Calculated properties

pristine (-111) facet of m-HfO2, surface Hf atom (bonded to 6 O, and to O of the adsorbate; 1.3 Å below the adsorbate-free surface's top heavy atom) beside intact adsorbed H2O, at a coverage of 0.76/nm² by PBEsol ΔSCF on r2SCAN+rVV10 geometries (remark: its lab check passed, but had no case like this; its calibration, in a metal, may not carry over; at best metastable, as a reacted form is lower; less sure for a transition metal in a compound) => core-level Hf 4f7/2 binding energy (from the vacuum level of the adsorbate-free surface, calibrated to one measured line) 21.32 eV